Simulation summary

| Compound | Case | Method | Remark | Result |
|---|---|---|---|---|
| bixbyite In2O3 | N–vacancy defect pair (N_{O}–V_{O}), charge +1, atom: O with 4 In at 2.14 to 2.28 Å, 2.7 Å from the defect | PBEsol ΔSCF on r2SCAN geometries | such values missed their lab check | core-level O 1s binding-energy shift (relative to the perfect crystal) 0.73 eV |
| an isolated pair of neutral Ni and Mo atoms | lowest electronic state found, head-on collision, by centre-of-mass energy | scalar-relativistic CCSD(T) | not checked against measurements; less sure, as one determinant describes the pair poorly | distance of closest approach (at 1 eV) 1.739 Å; distance of closest approach (at 3 eV) 1.639 Å; distance of closest approach (at 30 eV) 1.251 Å; distance of closest approach (at 100 eV) 1.014 Å; distance of closest approach (at 300 eV) 0.803 Å |